## reaction MoO2Cl2(g) + 4 CH3OH(g) → Mo(s) + 4 CO(g) + 5 H2(g) + 2 HCl(g) + 2 H2O(g)
optB88-vdW//rev-vdW-DF2 results
remark: this method missed its lab check, putting depositions too far uphill
electronic contribution to the reaction energy: 6.77 eV
Gibbs free energy of reaction at 200 °C and 1 bar partial pressure of each gas: 0.49 eV
Gibbs free energy of reaction at 300 °C and 1 bar partial pressure of each gas: -0.52 eV
Gibbs free energy of reaction at 400 °C and 1 bar partial pressure of each gas: -1.55 eV

## reaction Ti(N(CH3)2)2Cl2(g) + 2 (CH3)2NNH2(g) → TiN(s) + 4 CH3NCH2(g) + 2 H2(g) + 1/6 N2(g) + 2 HCl(g) + 2/3 NH3(g)
RPBE//rev-vdW-DF2 results
remark: this method missed its lab check, putting depositions too far uphill
electronic contribution to the reaction energy: 2.45 eV
Gibbs free energy of reaction at 200 °C and 1 bar partial pressure of each gas: -2.35 eV
Gibbs free energy of reaction at 300 °C and 1 bar partial pressure of each gas: -3.15 eV
Gibbs free energy of reaction at 400 °C and 1 bar partial pressure of each gas: -3.95 eV

## reaction 3 Zr(CH3O)(MeCp)2(CH3)(g) + 2 SiCl4(g) → ZrSi2(s) + 2 ZrCl4(g) + 6 cyclo[C(CH2)CHCHCHCH](g) + 3/2 C2H2(g) + 3 CO(g) + 21/2 H2(g)
rev-vdW-DF2 results
remark: this method missed its lab check, putting depositions too far uphill
electronic contribution to the reaction energy: 21.37 eV
Gibbs free energy of reaction at 200 °C and 1 bar partial pressure of each gas: 6.56 eV
Gibbs free energy of reaction at 300 °C and 1 bar partial pressure of each gas: 4.05 eV
Gibbs free energy of reaction at 400 °C and 1 bar partial pressure of each gas: 1.52 eV

## reaction 2 Mo2N(s) + N2H4(g) → 4 MoN(s) + 2 H2(g)
optB88-vdW//rev-vdW-DF2 results
remark: not checked against measurements
electronic contribution to the reaction energy: -2.67 eV
Gibbs free energy of reaction at 200 °C and 1 bar partial pressure of each gas: -3.35 eV
Gibbs free energy of reaction at 300 °C and 1 bar partial pressure of each gas: -3.40 eV
Gibbs free energy of reaction at 400 °C and 1 bar partial pressure of each gas: -3.44 eV

## reaction Mo(CO)6(g) + N2H4(g) → MoN(s) + 6 CO(g) + 1/2 H2(g) + NH3(g)
rev-vdW-DF2 results
remark: this method missed its lab check, putting depositions too far uphill
electronic contribution to the reaction energy: 2.88 eV
Gibbs free energy of reaction at 200 °C and 1 bar partial pressure of each gas: -1.26 eV
Gibbs free energy of reaction at 300 °C and 1 bar partial pressure of each gas: -2.02 eV
Gibbs free energy of reaction at 400 °C and 1 bar partial pressure of each gas: -2.77 eV

## reaction of one gaseous W(CH₃)₆ with one gaseous NH₃ to give solid tungsten plus one gaseous HCN and 5 gaseous CH₄
rev-vdW-DF2 results
remark: this method missed its lab check, putting depositions too far uphill
electronic contribution to the reaction energy: -4.03 eV
Gibbs free energy of reaction at 200 °C and 1 bar partial pressure of each gas: -6.64 eV
Gibbs free energy of reaction at 300 °C and 1 bar partial pressure of each gas: -7.15 eV
Gibbs free energy of reaction at 400 °C and 1 bar partial pressure of each gas: -7.65 eV

## reaction Rh(C2H4)2(acac)(g) + 43/6 O3(g) → Rh(s) + 7 CO2(g) + 2 CO(g) + 15/2 H2O(g), acac: acetylacetonate
rev-vdW-DF2 results
remark: this method missed its lab check, putting depositions too far uphill
electronic contribution to the reaction energy: -52.25 eV
Gibbs free energy of reaction at 200 °C and 1 bar partial pressure of each gas: -57.79 eV
Gibbs free energy of reaction at 300 °C and 1 bar partial pressure of each gas: -58.97 eV
Gibbs free energy of reaction at 400 °C and 1 bar partial pressure of each gas: -60.13 eV

## reaction 3 Ni(CH2CHCH2)2(g) + AlCl3(g) + 9/2 H2(g) → Ni3Al(s) + 6 CH3CHCH2(g) + 3 HCl(g)
r2SCAN+rVV10//rev-vdW-DF2 results
remark: this method missed its lab check, putting depositions too far uphill
electronic contribution to the reaction energy: -3.75 eV
Gibbs free energy of reaction at 200 °C and 1 bar partial pressure of each gas: -4.26 eV
Gibbs free energy of reaction at 300 °C and 1 bar partial pressure of each gas: -4.49 eV
Gibbs free energy of reaction at 400 °C and 1 bar partial pressure of each gas: -4.70 eV

## reaction Ni(Me-amd)2(g) → Ni(s) + 1/2 C2H4(g) + 4 HCN(g) + 3 CH4(g), Me-amd: N,N'-dimethylacetamidinate
optB88-vdW//rev-vdW-DF2 results
remark: this method missed its lab check, putting depositions too far uphill
electronic contribution to the reaction energy: 3.34 eV
Gibbs free energy of reaction at 200 °C and 1 bar partial pressure of each gas: -1.83 eV
Gibbs free energy of reaction at 300 °C and 1 bar partial pressure of each gas: -2.78 eV
Gibbs free energy of reaction at 400 °C and 1 bar partial pressure of each gas: -3.72 eV

## reaction NiCl2(g) → NiCl2(s)
rev-vdW-DF2 results
remark: this method missed its lab check, putting depositions too far uphill
electronic contribution to the reaction energy: -2.03 eV
Gibbs free energy of reaction at 200 °C and 1 bar partial pressure of each gas: -1.04 eV
Gibbs free energy of reaction at 300 °C and 1 bar partial pressure of each gas: -0.84 eV
Gibbs free energy of reaction at 400 °C and 1 bar partial pressure of each gas: -0.64 eV

## the reaction Ir(CH2CHCHCH2)Cp(g) + 1/2 CH3CH(CH3)OH(g) → Ir(s) + CpH(g) + CH2CHCHCH2(g) + 1/2 CH3C(CH3)O(g)
r2SCAN+rVV10//rev-vdW-DF2 results
remark: this method missed its lab check, putting depositions too far uphill
electronic contribution to the reaction energy: -0.11 eV
Gibbs free energy of reaction at 200 °C and 1 bar partial pressure of each gas: -1.14 eV
Gibbs free energy of reaction at 300 °C and 1 bar partial pressure of each gas: -1.33 eV
Gibbs free energy of reaction at 400 °C and 1 bar partial pressure of each gas: -1.52 eV

## net deposition reaction MoF₅ (g) + 13⁄2 Si₂Cl₆ (g) -> MoSi₂ (s) + 39⁄4 SiCl₄ (g) + 5⁄4 SiF₄ (g)
RPBE//rev-vdW-DF2 results
remark: this method missed its lab check, putting depositions too far uphill
electronic contribution to the reaction energy: -7.25 eV
Gibbs free energy of reaction at 200 °C and 1 bar partial pressure of each gas: -8.81 eV
Gibbs free energy of reaction at 300 °C and 1 bar partial pressure of each gas: -9.09 eV
Gibbs free energy of reaction at 400 °C and 1 bar partial pressure of each gas: -9.35 eV

## reaction 1/2 [ScI3]2(g) + 5/2 SiH3CH3(g) → ScSi(s) + 3/2 SiI2(g) + 5/2 H2(g) + 5/2 CH4(g)
r2SCAN+rVV10//rev-vdW-DF2 results
remark: this method missed its lab check, putting depositions too far uphill
electronic contribution to the reaction energy: 2.96 eV
Gibbs free energy of reaction at 200 °C and 1 bar partial pressure of each gas: 0.98 eV
Gibbs free energy of reaction at 300 °C and 1 bar partial pressure of each gas: 0.58 eV
Gibbs free energy of reaction at 400 °C and 1 bar partial pressure of each gas: 0.18 eV

## the reaction 2 Ni(PF3)4(g) + 27 [Al(CH3)2Cl]2(g) + 57/2 H2(g) → Ni2Al3(s) + 24 Al(CH3)2F(g) + 27 Al(CH3)Cl2(g) + 33 CH4(g) + 8 PH3(g)
rev-vdW-DF2 results
remark: this method missed its lab check, putting depositions too far uphill
electronic contribution to the reaction energy: -4.97 eV
Gibbs free energy of reaction at 200 °C and 1 bar partial pressure of each gas: -32.76 eV
Gibbs free energy of reaction at 300 °C and 1 bar partial pressure of each gas: -38.66 eV
Gibbs free energy of reaction at 400 °C and 1 bar partial pressure of each gas: -44.37 eV

## reaction 5 Mo(C6H6)2(g) + 3 SiH3CH3(g) → Mo5Si3(s) + 21/2 C6H6(g) + 15/2 H2(g)
RPBE//rev-vdW-DF2 results
remark: this method missed its lab check, putting depositions too far uphill
electronic contribution to the reaction energy: -9.70 eV
Gibbs free energy of reaction at 200 °C and 1 bar partial pressure of each gas: -16.47 eV
Gibbs free energy of reaction at 300 °C and 1 bar partial pressure of each gas: -17.74 eV
Gibbs free energy of reaction at 400 °C and 1 bar partial pressure of each gas: -19.03 eV

## reaction Ru(C2H5)Cp(CO)2(g) + 14 H2O(g) → Ru(s) + 7 CO2(g) + 2 CO(g) + 19 H2(g)
rev-vdW-DF2 results
remark: this method missed its lab check, putting depositions too far uphill
electronic contribution to the reaction energy: 8.19 eV
Gibbs free energy of reaction at 200 °C and 1 bar partial pressure of each gas: -2.12 eV
Gibbs free energy of reaction at 300 °C and 1 bar partial pressure of each gas: -3.55 eV
Gibbs free energy of reaction at 400 °C and 1 bar partial pressure of each gas: -5.02 eV

## reaction Co(iPr-amd)2(g) + 2 SiH4(g) → CoSi2(s) + 6 C2H4(g) + 4 HCN(g) + 7 H2(g), iPr-amd: N,N'-diisopropylacetamidinate
RPBE//rev-vdW-DF2 results
remark: this method missed its lab check, putting depositions too far uphill
electronic contribution to the reaction energy: 7.66 eV
Gibbs free energy of reaction at 200 °C and 1 bar partial pressure of each gas: -3.75 eV
Gibbs free energy of reaction at 300 °C and 1 bar partial pressure of each gas: -5.79 eV
Gibbs free energy of reaction at 400 °C and 1 bar partial pressure of each gas: -7.83 eV

## reaction Co(acac)2(g) + 3 HCHO(g) → Co(s) + 3 C2H2(g) + 7 CO(g) + 7 H2(g), acac: acetylacetonate
RPBE//rev-vdW-DF2 results
remark: this method missed its lab check, putting depositions too far uphill
electronic contribution to the reaction energy: 12.48 eV
Gibbs free energy of reaction at 200 °C and 1 bar partial pressure of each gas: 1.72 eV
Gibbs free energy of reaction at 300 °C and 1 bar partial pressure of each gas: -0.13 eV
Gibbs free energy of reaction at 400 °C and 1 bar partial pressure of each gas: -1.99 eV